DFT results

r²SCAN gives P replacing In near the interface of Al₂O₃ on In-terminated InP(001) (distance into InP from interface 1 of 0.9 Å, interface 1 being the upper (001) face of InP with cation termination, against Al₂O₃, neighbours 2 O + 2 P) (remark: one site in one model; a metastable level in HSE06; includes a wider rearrangement of the stack; a charge may be bound only by the small cell; the same calculation in HSE06 missed its lab check) an E(+1/0) − EV, with EV of InP of 0.53 eV.
r²SCAN predicts that V_P near the HfO₂/InP(001) interface with In termination (2.0 Å into the InP from interface 2, the lower cation-terminated (001) face of InP against HfO2, at a site bonded to 4 In) (remark: one site in one model; a metastable level in HSE06; the same calculation in HSE06 missed its lab check) has an E(+3/+2) − EV, with EV of InP of 0.28 eV.